First-principles data

r2SCAN+D3(BJ) run on SnHfS2Te2 (P-3m1, trigonal), under biaxial strain of -1% in the (0001) plane (remark: doubtful) finished: E_strained − E_unstrained = 2.139 meV per atom
PBEsol run on Cu7Cr3 (C2/m, monoclinic) (remark: not the ground state) finished: formation energy = 0.27 eV atom⁻¹
HSE06+D3(BJ) run on C5H13N3O3 (P-1, triclinic), (001) plane strained biaxially by +2%, remaining dimensions unchanged finished: calculated direct band gap = 5.751 eV, E_strained − E_unstrained = 0.847 meV per atom, mean biaxial stress (tension positive) = 0.800 GPa
PBEsol run on ScCa3NSb2 (Immm, orthorhombic), under uniaxial strain of +0.5% in the [010] direction finished: mean atomic volume = 23.7 Å3/atom
PBEsol+DMFT run on V2O (P-3m1, trigonal) finished: calculated E_gap = 0.00 eV
r2SCAN run on AuFr4Br3 (Cmmm, orthorhombic) finished: hole effective mass mh* harmonically averaged over directions = 1.710 m_e, median optical excitation energy = 8.557 eV
PET-OMat-S (machine-learned potential) run on Co2FeAl (Fm-3m), +1.6% biaxial strain in the (110) plane finished: E_strained − E_unstrained = 7.011 meV per atom, mean biaxial stress (tension positive) = 5.893 GPa
r2SCANh run on ordered Mg0.25Hg0.5Zn0.25Se (Ama2, orthorhombic) finished: calculated E_gap = 1.27 eV
PBEsol run on Ni2PdCo3 (P2/m, monoclinic) finished: total magnetic moment per atom = 1.15 μB/atom
r2SCAN run on MnFe3Al2 (P-3m1) finished: density of states within about 0.4 eV of the Fermi energy = 0.897 states/eV per atom, spin polarization ratio near the Fermi energy = -53.16 %, largest on-site spin moment = 2.940 Bohr magnetons
optB86b-vdW run on AlCr4CuSe8 (F-43m, cubic), under uniaxial strain of +2% in the [110] direction finished: total magnetic moment per atom = 0.85 μB/atom
PBEsol+DMFT run on CoIr5Ta2 (Amm2, orthorhombic) finished: maximum long-time d-shell magnetic moment in the paramagnetic phase = 0.222 Bohr magnetons, max. d-shell μ_inst = 1.489 Bohr magnetons, mass enhancement m*/m = 1.159
r2SCAN run on α-Pd3Nb, under biaxial strain of -2.4% in the (001) plane (remark: doubtful: the average over energy may be far from the value at the Fermi level itself, and can even change the other way) finished: density of states within about 0.2 eV of the Fermi energy = 0.455 states/eV per atom
LDA run on Sc3RhGaAl2SnGe (Ima2) finished: calculated E_gap = 0.00 eV
optPBE-vdW run on SeTe (C2/m), +1% biaxial strain in the (001) plane finished: mean atomic volume = 32.2 Å3/atom
HSE06 run on Ba2Zn2PAsO (Cm) finished: length of lattice vector a = 12.14 Å, b-axis length = 4.080 Å, lattice parameter c = 7.430 Å, crystal density = 5.634 g cm⁻³, mean distance to the closest neighbouring atom = 2.391 Å, conventional-cell β = 122.3 degrees
rev-vdW-DF2 run on AlSe2 (P-3m1, trigonal) finished: formation energy = -0.57 eV atom⁻¹
r2SCAN run on Al5In2P7 (R3m, rhombohedral) finished: formation energy = -0.61 eV atom⁻¹
PBEsol run on ordered Ga0.5Al0.5P (P3m1, trigonal) finished: mean atomic volume = 20.3 Å3/atom
PBEsol run on Y3PSb2 (P-3m1), +0.75% biaxial strain in the (0001) plane finished: mean atomic volume = 26.4 Å3/atom
MACE-MPA-0 (machine-learned potential) run on zirconium monosulfide (P4/nmm, tetragonal), under uniaxial strain of -1% in the [100] direction finished: E_strained − E_unstrained = 0.768 meV per atom, applied uniaxial stress (σ > 0 for tension) = -1.342 GPa
SevenNet-l3i5 (machine-learned potential) run on yttrium monocarbide (F-43m, cubic) finished: mean atomic volume = 20.4 Å3/atom
RPA@PBEsol run on AlFeMn2 (Fm-3m, cubic) (remark: not the ground state; doubtful: it includes the strain energy of another functional's geometry) finished: formation energy = -0.08 eV atom⁻¹
r2SCAN run on NdAlSi2 (P-3m1) finished: total magnetic moment per atom = 0.83 μB/atom